Computed values

We ran RPBE on interstitial C in Ge (C_2v-symmetric defect with net charge +1, using the measured cell parameters) and found that its d_min(C–Ge) at the defect (64-atom host supercell, 1 k-point) is 1.864 Å.